Simulation summary

Crystal; Space group; Functional; Result
Ca3B2N4; #64; r2SCAN meta-GGA; "electron effective mass along b 0.45 m_0; electron effective mass along [100] 0.46 m_0; electron m* (∥ c) 0.54 m_0"
RaPaO2N; #123; r2SCAN meta-GGA; "in-plane electron effective mass m*ab 5.4 m_0; electron m* (∥ c) 7.2 m_0"
C6H8Ag2N4O6S; #2; r2SCAN+rVV10; "electron m* (∥ c) 1.3 m_0; effective mass of electrons at an angle of 3° to the crystallographic b axis 35 m_0"
AuInGeSe3; #63; r2SCAN meta-GGA; "electron effective mass along [100] 0.17 m_0; electron m* (∥ c) 0.44 m_0; electron effective mass along b 0.49 m_0"
Na2SmAcTe4; #10; r2SCAN+rVV10; "me* (2° from [001]) 0.44 m_0; electron effective mass along b 0.45 m_0; mn* at 2° to the bc-plane normal 0.66 m_0"
HgGeWO6; #149; r2SCAN meta-GGA; "in-plane electron effective mass m*ab 0.53 m_0; electron m* (∥ c) 1.0 m_0"
Rb2IClF6; P1; r2SCAN meta-GGA; "electron effective mass along [100] 1.9 m_0; me* at 18° from the (010) plane normal 40 m_0"
Pb3MnCl8; C222; r2SCAN+U+rVV10; "electron m* (∥ c) 0.31 m_0; electron effective mass along [100] 0.38 m_0; electron effective mass along b 2.2 m_0"
NaZrO(PO4); #15; r2SCAN meta-GGA; "me* (6° from [001]) 0.97 m_0; electron effective mass along b 2.9 m_0; mn* at 6° to the bc-plane normal 4.8 m_0"
CdGa2TeSe3; #1; r2SCAN+rVV10; "electron effective mass along a direction 20° from [100] 0.15 m_0; effective mass of electrons at an angle of 19° to the crystallographic b axis 0.16 m_0; electron effective mass at 12° from the normal to the ab plane 0.24 m_0"
C16H10O2S; #2; r2SCAN+rVV10; "me* at 9° from the (010) plane normal 20 m_0; electron effective mass along a direction 10° from [100] 50 m_0"
AcCo2PaO6; #148; r2SCAN+U; "in-plane electron effective mass m*ab 4.8 m_0; electron m* (∥ c) 5.4 m_0"
C6H10N4O4; #2; r2SCAN+rVV10; "effective mass of electrons at an angle of 9° to the crystallographic b axis 2.4 m_0; electron effective mass at 25° from [1−11] 5.8 m_0; electron effective mass at 15° from [10−1] 8.7 m_0"
CsGa(SeO4)2; #147; r2SCAN meta-GGA; "in-plane electron effective mass m*ab 0.55 m_0; electron m* (∥ c) 0.90 m_0"
NaAuF5; #2; r2SCAN meta-GGA; "electron effective mass at 2° from [101] 6.0 m_0; electron effective mass at 11° from [1−10] 29 m_0"
TbHo2TmN4; #10; r2SCAN meta-GGA; "electron effective mass along b 0.18 m_0; electron effective mass at 2° from [10−1] 0.19 m_0; electron effective mass at 2° from [101] 0.20 m_0"
ZnMnF4; #15; r2SCAN+U; "electron effective mass along a direction 6° from [100] 0.47 m_0; electron effective mass along b 0.49 m_0; electron effective mass at 6° from the normal to the ab plane 0.50 m_0"
iron(II) carbonate; #15; r2SCAN+U; "electron effective mass along b 1.8 m_0; me* (27° from [001]) 5.4 m_0; mn* at 27° to the bc-plane normal 9.7 m_0"
Li4HfGeO6; C2; r2SCAN meta-GGA; "electron effective mass along b 0.54 m_0; effective mass of electrons normal to the (100) plane 0.56 m_0; electron m* (∥ c) 1.6 m_0"
NaSb; P21/c; r2SCAN+rVV10; "mn* at 13° to the bc-plane normal 0.28 m_0; electron effective mass along b 0.43 m_0; me* (13° from [001]) 0.46 m_0"
Tl(acac); #45; r2SCAN+rVV10; "electron effective mass along [100] 0.70 m_0; electron m* (∥ c) 2.3 m_0"
platinic sulfate; #14; r2SCAN+rVV10; "electron effective mass at 3° from [10−1] 10 m_0; electron effective mass along b 14 m_0; electron effective mass at 5° from [101] 23 m_0"
K2MnCr2S6; #12; r2SCAN meta-GGA; "electron effective mass along b 2.2 m_0; mn* at 17° to the bc-plane normal 2.2 m_0; me* (17° from [001]) 3.6 m_0"
Ba4CdRu3O12; C2/m; r2SCAN meta-GGA; "electron effective mass along b 12 m_0; electron effective mass along a direction 2° from [100] 13 m_0; electron effective mass at 2° from the normal to the ab plane 35 m_0"